{"compound": "Mg2HgS3 (010) surface", "space_group": "Fdd2, No. 43", "system": "6.1 Å film", "method": "optB88-vdW", "ionization potential (IP) [eV]": 6.28}
{"compound": "Pd13Te3", "space_group": "Fd-3m, No. 227", "method": "HSE06 hybrid DFT", "remark": "doubtful: it includes the strain energy of another functional's geometry", "enthalpy of formation [eV per atom]": -0.40}
{"compound": "Ti2Si3C5", "space_group": "Imm2, No. 44", "system": "neutral point defect V_C (next to 4 Si), 50-atom cell", "method": "HSE06 hybrid DFT", "computed widest DOS gap near the Fermi level EF [eV]": 0.911, "computed electronic gap between occupied and empty levels [eV]": 0.000}
{"compound": "Hg3Zn3Se2Te4", "space_group": "Cm, No. 8", "system": "neutral point defect Se_Te (next to 3 Hg and 1 Zn), 36-atom cell, from the pure elements", "method": "DFT (PBEsol)", "formation energy E_f [eV]": -0.26}
{"compound": "PtNi2", "system": "(010) surface slab, about 11 Å thick", "method": "PBEsol+SOC", "density of electronic states g(E) within roughly 0.2 eV on either side of the Fermi level [states/eV per atom]": 1.547, "maximum atom-resolved spin moment [μ_B]": 0.724, "largest single-atom μ_orb (magnitude) [μ_B]": 0.179}
{"compound": "ordered In0.5Ga0.5As0.5Sb0.5 (110) surface", "space_group": "P4mm, No. 99", "system": "13.4 Å film", "method": "DFT-LDA", "density of electronic states g(E) within roughly 0.2 eV on either side of the Fermi level [states/eV per atom]": 0.382}
{"compound": "Au5Zn2 (001) surface", "space_group": "C2/c, No. 15", "system": "7.3 Å film", "method": "vdW-DF2", "remark": "doubtful", "work function [eV]": 4.87}
{"compound": "Pt7Ni2", "system": "(11-20) surface slab, about 7 Å thick ({211} on the underlying cubic axes), with Ir for the outermost Pt", "method": "DFT-LDA", "net magnetic moment μ [μB/atom]": 0.20}
{"compound": "TaNb2WS2O6", "space_group": "Cm, No. 8", "method": "PBEsol+DMFT", "largest long-lived d-shell local moment in the paramagnetic state [μ_B]": 0.189, "max. instantaneous d moment [μ_B]": 1.548, "quasi-particle mass in units of the bare band mass": 1.103}
{"compound": "Li2AgPSe4", "space_group": "I-42m, No. 121", "method": "DFT (PBEsol)", "hole effective mass (harmonic mean over directions) [m_e]": 0.965, "Voigt–Reuss–Hill shear modulus [GPa]": 9.51, "E_Hill [GPa]": 26.25, "single-crystal elastic constant C11 [GPa]": 50.84, "single-crystal elastic constant C12 [GPa]": 37.32, "single-crystal elastic constant C13 [GPa]": 30.59}
{"compound": "Zr4MoIn3", "space_group": "P4/mmm", "system": "neutral Zr-on-Mo antisite, 32-atom cell, from the pure elements", "method": "r²SCAN+SOC", "formation energy E_f [eV]": 0.70}
{"compound": "Zr4CuSe4S4", "space_group": "F-43m", "system": "(001) surface, 15.6 Å film", "method": "HSE06 hybrid DFT", "work function [eV]": 4.52}
{"compound": "BaAgZn2", "space_group": "R-3m", "system": "(11-20) surface, 9.0 Å film", "method": "optB88-vdW", "work function [eV]": 3.06}
{"compound": "In6Al2P5As3", "space_group": "P1", "system": "N substituting for P (site 3 of 5), 1 in 10", "method": "DFT-LDA", "remark": "doubtful: it includes the strain energy of another functional's geometry", "substitution energy E_sub [eV]": 0.66}
{"compound": "La2Pd2PAsO2", "space_group": "P4mm, No. 99", "system": "neutral point defect As_P, 32-atom cell", "method": "v2-sregTM", "density of electronic states g(E) within roughly 0.4 eV on either side of the Fermi level [states/eV per atom]": 0.402}
{"compound": "WAs2", "space_group": "C2/m", "system": "neutral W-on-As antisite (8-fold site), 36-atom cell, As-rich", "method": "SevenNet-l3i5 (machine-learned potential)", "formation energy E_f [eV]": 2.04}
{"compound": "BaCaSn (001) surface", "space_group": "Pnma, No. 62", "system": "9.6 Å film", "method": "DFT (PBEsol)", "surface energy per unit area [J/m²]": 0.60}
{"compound": "HfMnIrRh", "space_group": "F-43m, No. 216", "method": "PBEsol+SOC", "net magnetic moment μ [μB/atom]": 1.19}
{"compound": "Pt2CoPdNi12", "space_group": "Fmm2, No. 42", "method": "DFT (PBEsol)", "atomic volume [A^3/atom]": 11.3}
{"compound": "SrPbSTe", "space_group": "R3m, No. 160", "method": "HSE06 hybrid DFT", "atomic volume [A^3/atom]": 31.5}
{"compound": "Hg3Zn3S4Te2", "space_group": "Cm, No. 8", "method": "Stillinger-Weber (force field)", "atomic volume [A^3/atom]": 25.2}
{"compound": "CaPt4Si2", "space_group": "P42/mnm, No. 136", "system": "neutral point defect Pt_Si, 28-atom cell", "method": "OFR2", "density of electronic states g(E) within roughly 0.4 eV on either side of the Fermi level [states/eV per atom]": 0.424}
{"compound": "HCdOF (100) surface", "space_group": "Pmn21, No. 31", "system": "12.1 Å film", "method": "r²SCAN+rVV10", "computed bandgap energy [eV]": 2.66}
{"compound": "Sr2Li3AgAl2Se8", "space_group": "P2, No. 3", "method": "DFT (PBEsol)", "crystallographic density Dx [g/cm3]": 4.381, "mean nearest-neighbour (NN) spacing [Å]": 2.521, "unit cell dimension a [Å]": 6.908, "b-axis lattice constant [Å]": 7.855, "unit-cell edge length c [Å]": 6.913, "lattice angle β of the conventional cell [degrees]": 90.29}